{"compound": "aqueous [Bi(H3SiO4)(H2O)7]²⁺", "system": "dodecahedral, singlet, ligand bound by 1 O, protonated at O ×3; ligand, in any protonation state: silicate", "method": "B3LYP-D4/C-PCM with no outer waters", "r(Bi–O_lig) [Å]": 2.204, "shortest bismuth–water bond length [Å]": 2.529, "longest Bi–water bond distance [Å]": 2.710}